First-principles data

| crystal | symmetry | method | result | experiment |
|---|---|---|---|---|
| K4Co7O14 | R3 | r2SCAN+U+rVV10 | mass per unit volume 4.42 g cm⁻³; ΔE vs. competing phases 2 meV/atom | - |
| AlO<sub>32</sub>Ti<sub>15</sub> | Cmmm, orthorhombic | r2SCAN+U | mass per unit volume 4.19 g cm⁻³; ΔE vs. competing phases 29 meV/atom; density of states at the Fermi level 0.11 per eV per atom | - |
| BiFe<sub>2</sub>O<sub>5</sub> | Pbam, orthorhombic | r2SCAN+U | mass per unit volume 6.93 g cm⁻³; ΔE vs. competing phases 47 meV/atom; density of states at the Fermi level 0.14 per eV per atom | - |
| LuScO3 | Pnma | DFT-r2SCAN | mass per unit volume 7.48 g cm⁻³; cohesive energy E<sub>c</sub> 7.19 eV per atom | - |
| LiRu<sub>9</sub> | P-6m2, hexagonal | DFT-r2SCAN | mass per unit volume 11.19 g cm⁻³; ΔE vs. competing phases 61 meV/atom; cohesive energy E<sub>c</sub> 5.76 eV per atom; density of states at the Fermi level 0.89 per eV per atom | - |
| NbGeSb | P4/nmm | DFT-r2SCAN | mass per unit volume 8.31 g cm⁻³; ΔE vs. competing phases -47 meV/atom | - |
| AcB<sub>4</sub>C<sub>2</sub>Th | R-3m, rhombohedral | DFT-r2SCAN | mass per unit volume 8.28 g cm⁻³; ΔE vs. competing phases 30 meV/atom; cohesive energy E<sub>c</sub> 6.68 eV per atom; density of states at the Fermi level 0.24 per eV per atom | - |
| CaThN2 | I41/amd | DFT-r2SCAN | mass per unit volume 7.44 g cm⁻³; ΔE vs. competing phases -172 meV/atom; cohesive energy E<sub>c</sub> 6.04 eV per atom | - |
| Ge<sub>18</sub>Hf<sub>17</sub> | P2<sub>1</sub>, monoclinic | DFT-r2SCAN | mass per unit volume 11.11 g cm⁻³; ΔE vs. competing phases 38 meV/atom; cohesive energy E<sub>c</sub> 5.72 eV per atom; density of states at the Fermi level 0.30 per eV per atom | - |
| Mo<sub>3</sub>N<sub>6</sub>W | P6<sub>3</sub>/mcm, hexagonal | DFT-r2SCAN | mass per unit volume 8.62 g cm⁻³; ΔE vs. competing phases -38 meV/atom; cohesive energy E<sub>c</sub> 5.93 eV per atom; density of states at the Fermi level 0.02 per eV per atom | - |
| As<sub>2</sub>B<sub>4</sub>O<sub>9</sub> | P3, trigonal | DFT-r2SCAN | mass per unit volume 2.66 g cm⁻³; ΔE vs. competing phases 54 meV/atom; cohesive energy E<sub>c</sub> 5.77 eV per atom | - |
| Cd<sub>10</sub>Mg<sub>14</sub>Se<sub>26</sub>Zn<sub>3</sub> | R3m, rhombohedral | DFT-r2SCAN | mass per unit volume 4.32 g cm⁻³; ΔE vs. competing phases 50 meV/atom; cohesive energy E<sub>c</sub> 3.06 eV per atom | - |
| CaHf<sub>2</sub>O<sub>6</sub>Sr | Pmc2<sub>1</sub>, orthorhombic | DFT-r2SCAN | mass per unit volume 7.31 g cm⁻³; cohesive energy E<sub>c</sub> 7.01 eV per atom | - |
| CuGeMg | P4/nmm, tetragonal | DFT-r2SCAN | mass per unit volume 5.45 g cm⁻³; ΔE vs. competing phases 7 meV/atom; cohesive energy E<sub>c</sub> 3.35 eV per atom; density of states at the Fermi level 0.28 per eV per atom | - |
| Ge<sub>6</sub>Ir<sub>2</sub>Ni | P-3m1, trigonal | DFT-r2SCAN | mass per unit volume 9.75 g cm⁻³; ΔE vs. competing phases 56 meV/atom; cohesive energy E<sub>c</sub> 4.86 eV per atom; density of states at the Fermi level 0.27 per eV per atom | - |
| AgMn<sub>2</sub>Ru | I4/mmm, tetragonal | DFT-r2SCAN | mass per unit volume 8.98 g cm⁻³; ΔE vs. competing phases 154 meV/atom; cohesive energy E<sub>c</sub> 3.86 eV per atom; density of states at the Fermi level 0.91 per eV per atom | - |
| Bi<sub>4</sub>Cs<sub>5</sub>LaTe<sub>10</sub> | Cmcm, orthorhombic | r2SCAN+rVV10 | mass per unit volume 5.93 g cm⁻³; ΔE vs. competing phases 3 meV/atom; cohesive energy E<sub>c</sub> 3.11 eV per atom | - |
| PbMg3Ti4O12 | R-3 | DFT-r2SCAN | mass per unit volume 4.64 g cm⁻³; ΔE vs. competing phases 12 meV/atom; cohesive energy E<sub>c</sub> 6.09 eV per atom | - |
| ClO<sub>5</sub>YZr<sub>2</sub> | P2<sub>1</sub>/c, monoclinic | DFT-PBEsol | mass per unit volume 5.33 g cm⁻³; ΔE vs. competing phases 28 meV/atom | - |
| HfO<sub>4</sub>Sn | Pmmm, orthorhombic | DFT-r2SCAN | mass per unit volume 8.10 g cm⁻³; ΔE vs. competing phases 22 meV/atom; cohesive energy E<sub>c</sub> 6.31 eV per atom | - |
| HP<sub>3</sub>Si<sub>2</sub> | Cmc2<sub>1</sub>, orthorhombic | DFT-r2SCAN | mass per unit volume 2.30 g cm⁻³; cohesive energy E<sub>c</sub> 3.75 eV per atom | - |
| theta-TaN | P-6m2 | DFT-r2SCAN | mass per unit volume 15.03 g cm⁻³; ΔE vs. competing phases 22 meV/atom; cohesive energy E<sub>c</sub> 7.71 eV per atom | TaN (hexagonal, P-62m): cohesive energy 7.8 eV per atom (atomization enthalpy at 298 K, thermochemical cycle); TaN (phase not stated): density 14.1 g/cm³ (X-ray density) |
| Zr2Al2SiTe | Cmcm | r2SCAN+rVV10 | mass per unit volume 5.48 g cm⁻³; ΔE vs. competing phases 157 meV/atom; cohesive energy E<sub>c</sub> 5.09 eV per atom; density of states at the Fermi level 0.50 per eV per atom | - |
| As<sub>2</sub>Ga<sub>4</sub>O<sub>9</sub> | P-4n2, tetragonal | DFT-r2SCAN | mass per unit volume 5.28 g cm⁻³; cohesive energy E<sub>c</sub> 4.60 eV per atom | - |